With r2SCAN meta-GGA, we obtain for tetragonal BaBi$_{2}$N$_{2}$ (I4/mmm, no. 139) a calculated density of 8.610 g cm⁻³, a nearest-neighbor distance averaged over all atoms of 2.637 Å, an a-axis lattice constant of 4.663 Å, a c-axis lattice parameter of 10.35 Å and an average nearest-neighbor distance at the 4-coordinate Bi site of 2.456 Å.

With SevenNet-l3i5 (machine-learned potential), we obtain for orthorhombic Co$_{3}$Pt$_{2}$PdNi$_{6}$ (Pmm2, no. 25) an E$_{form}$ of 0.0 eV atom⁻¹.

Calculations on monoclinic Mn$_{2}$Ru$_{5}$RhGa$_{4}$ (Cm, no. 8) ((010) biaxial strain, ε = +1%) with HSE06 hybrid DFT (remark: not the ground state) yield a DOS near E$_{F}$ (about ±0.4 eV) of 0.353 states/eV per atom, a degree of spin polarisation around E$_{F}$ of 31.76 % and a highest spin moment of any atom of 3.849 μB.

With r2SCAN meta-GGA, we obtain for trigonal Ga$_{2}$TeS (P$\bar{3}$m1, no. 164) (P$\bar{3}$m1 site ordering, fraction of unlike pairs = 0%) a calculated band gap of 1.1 eV.

Calculations on Ge9Sn (I-4) (-0.8% biaxial strain in the (001) plane) with PET-MAD-S 1.6 (machine-learned potential) yield an atomic volume of 24 Å^3/atom.

With r2SCAN meta-GGA, we obtain for tetragonal Nb$_{4}$Cu$_{3}$ (I4/mmm, no. 139) a DOS near E$_{F}$ (about ±0.2 eV) of 0.828 states/eV per atom.

Calculations on monoclinic C$_{8}$H$_{6}$Te$_{2}$ (P2$_{1}$/c, no. 14) with rVV10 yield an atomic volume of 13 Å^3/atom.

With DSH, we obtain for MgSc2HfO6 (R3) a calculated lowest direct bandgap of 7.821 eV.

With PET-OMat-S (machine-learned potential), we obtain for orthorhombic Au$_{2}$Cu$_{2}$SnBi (Cmmm, no. 65) a transverse elastic wave velocity in the polycrystal of 1.396 km/s and a Debye temperature from elastic constants of 173.8 K.

With HSE06 hybrid DFT, we obtain for monoclinic Cd$_{5}$HgS$_{3}$Te$_{3}$ (Cm, no. 8) ((001) biaxial strain, ε = +0.8%) a calculated band gap of 1.1 eV.

Calculations on CsNa2TaSe4 (I-42m) (on the lattice of CsNa2VSe4) with DFT-LDA yield a calculated lowest direct bandgap of 1.897 eV.

Calculations on Ag4Al (R-3m) with DFT (PBEsol) yield a DOS near E$_{F}$ (about ±0.2 eV) of 0.285 states/eV per atom, a VRH shear modulus G of 34.22 GPa, a Hill-averaged Young's modulus of 93.38 GPa, a second-order elastic constant C$_{11}$ of 163.3 GPa, a second-order elastic constant C$_{12}$ of 94.68 GPa and a second-order elastic constant C$_{13}$ of 81.74 GPa.

With MACE-MPA-0 (machine-learned potential), we obtain for tetragonal Nb$_{4}$Mn$_{2}$Ir$_{4}$NiPtAl$_{4}$ (I$\bar{4}$2m, no. 121) (remark: without LO-TO splitting) a highest optical phonon frequency at Γ of 321 cm⁻¹.

Calculations on tetragonal AuCu$_{2}$GaS$_{4}$ (I$\bar{4}$2m, no. 121) with AM05 yield a DOS near E$_{F}$ (about ±0.2 eV) of 0.640 states/eV per atom.

With HISS, we obtain for KBiF6 (R-3) a calculated band gap of 6.8 eV.

Calculations on cubic RbKMnF$_{6}$ (F$\bar{4}$3m, no. 216) (tetrahedral magnetic structure) with DFT (PBEsol) yield a magnetization M of 0.0 Bohr magnetons per atom.